Simulation summary

gaseous NbF5(CO), name: carbonylpentafluoroniobium; binary-encounter-Bethe (BEB) theory on Hartree-Fock orbitals with an ωB97M-V threshold (remark: not checked against measurements; its ionization threshold is unsure); total ionisation cross section σ_ion for 15 eV electrons: 0.0174 Å²
gaseous CHF2CN, name: difluoroacetonitrile; binary-encounter-Bethe (BEB) theory on G0W0 levels//ωB97X-D3(BJ) (remark: not checked against measurements); total ionisation cross section σ_ion for 15 eV electrons: 0.142 Å²; total ionisation cross section σ_ion for 20 eV electrons: 1.19 Å²; total ionisation cross section σ_ion for 30 eV electrons: 3.41 Å²; total ionisation cross section σ_ion for 50 eV electrons: 5.85 Å²; total ionisation cross section σ_ion for 70 eV electrons: 6.79 Å²; total ionisation cross section σ_ion for 100 eV electrons: 7.13 Å²
gaseous SbF3, name: antimony trifluoride; binary-encounter-Bethe (BEB) theory on G0W0 levels//ωB97X-D3(BJ) (remark: not checked against measurements); total ionisation cross section σ_ion for 15 eV electrons: 0.156 Å²; total ionisation cross section σ_ion for 20 eV electrons: 1.33 Å²; total ionisation cross section σ_ion for 30 eV electrons: 3.56 Å²; total ionisation cross section σ_ion for 50 eV electrons: 5.82 Å²; total ionisation cross section σ_ion for 70 eV electrons: 6.69 Å²; total ionisation cross section σ_ion for 100 eV electrons: 7.02 Å²